r2SCAN meta-GGA predicts that MgPb2BaO (P4/mmm, #123) has a density of states within about 0.2 eV of the Fermi level of 0.365 states/eV per atom, a shear modulus (Hill average) of 22.45 GPa, a Young's modulus (Hill average) of 57.84 GPa, an elastic constant C11 of 81.82 GPa, an elastic constant C12 of 27.57 GPa and an elastic constant C13 of 17.46 GPa.
BEEF-vdW predicts that MoHfP (P-62m, #189) (with the lattice vectors of HfTiP) has a density of states within about 0.2 eV of the Fermi level of 0.447 states/eV per atom.